Calculated properties

With r²SCAN+rVV10, we obtain for the reaction Si-O + HCl → Si-Cl + H-O of one molecule with one Si-O bond in amorphous SiO_x network with stoichiometry x = 1.5 (represented by Si44O66) (Si–O site (1.63 Å, chosen for a low product energy), product: attacked Si bonded to 4 O, leaving O to 2 Si, angle 153° relative to the bond) (remark: the glass is a bond-switching model) a distance between the attacked Si and the leaving O of 2.76 angstrom, a distance between the attacked Si and the Cl of the molecule of 2.06 angstrom, an interatomic distance between the reacting molecule's Cl and the migrating H of 3.76 angstrom and an internuclear distance r from the migrating H to the leaving-group O of 0.98 angstrom.